Computed values

Within r2SCAN on r2SCAN+rVV10 geometries, a (010) slab in vacuum with 10 cation layers cleaved from bulk θ-Al2O3 (space group C2/m) (H2O adsorbed on both surfaces at 6 per 64 Å² each, indexed to lattice parameters 11.8, 2.9 and 5.6 Å) (remark: not checked against measurements) is found to have a 0 K formation energy E_f relative to bulk corundum (R-3c) and H2O(g) of -16.8 meV per cation and an E(parent) − E(α, corundum, R-3c) of 54.6 meV per cation.